First-principles data

At the HSE level, Fe2CoSi (space group F-43m) (on the lattice of Fe2CoGe) (remark: doubtful: the run may have ended in a false, metastable or unconverged electronic or spin state) shows a lowest optical phonon at the zone centre (negative if imaginary) of -392.9 cm⁻¹. According to GGA-PBEsol, AlNbO4 (aluminum niobate) (space group I4_1md) has a lowest optical phonon at the zone centre (negative if imaginary) of 64.92 cm⁻¹, a mean electronic relative permittivity of 5.253, a long-wavelength refractive index (mean over directions) of 2.292 and a birefringence (extraordinary less ordinary index) of -0.001.